Crystal  System  Functional  Remark  ETS − EIS [eV]  Reverse energy barrier [eV]
O₂Si≡Si• centre near the SiO2/Si(110) interface  1.4 Å into the amorphous SiO2 from interface 1, total charge 0, reaction: Si-Cl + H2O → Si-OH + HCl  r2SCAN+rVV10  one path at one site in one model; a higher saddle may be missing; not checked against measurements  1.08  1.11